With AM05, we obtain for Pb3Sn2TiO9 in Pm (+1.6% biaxial strain parallel to (001), zero out-of-plane strain) (remark: doubtful) a hole mass (harmonic mean over directions) of 0.959 m_e.
Calculations on HfSnO4 in P2_1/m ((010) plane strained biaxially by -0.5%) with PBEsol yield a hole mass (harmonic mean over directions) of 1.899 m_e, an energy relative to the unstrained cell of 0.604 meV/atom and a mean in-plane stress, positive in tension of -1.387 GPa.
Calculations on MgCdSn2O6 in R3 (-1% biaxial strain in the (0001) plane) with PBEsol yield a hole mass (harmonic mean over directions) of 2.010 m_e, an energy relative to the unstrained cell of 2.756 meV/atom and a mean in-plane stress, positive in tension of -3.430 GPa.
Calculations on CaAl2HfO6 in I-42m with PBEsol yield a hole mass (harmonic mean over directions) of 0.999 m_e.
With TPSS, we obtain for Cd3SSeTe in Imm2 (in the Hg3SSeTe lattice) a hole mass (harmonic mean over directions) of 0.202 m_e.
With LDA, we obtain for ordered Sc0.5In0.5N in R-3m a hole mass (harmonic mean over directions) of 0.399 m_e, a shear modulus (Hill average) of 116.7 GPa, a Young's modulus (Hill average) of 295.5 GPa, an elastic constant C11 of 409.0 GPa and an elastic constant C12 of 124.1 GPa.
Calculations on gamma-CuI ((111) plane strained biaxially by -1%) with RPBE+U yield a hole mass (harmonic mean over directions) of 0.523 m_e, an energy relative to the unstrained cell of 1.199 meV/atom and a mean in-plane stress, positive in tension of -0.579 GPa. As measured, unstrained CuI (γ, F-43m) has a hole mass of 1.4 m_e.
Calculations on PbSrHfSnO6 in Pmmm with vdW-DF-cx (remark: doubtful) yield a hole mass (harmonic mean over directions) of 1.605 m_e.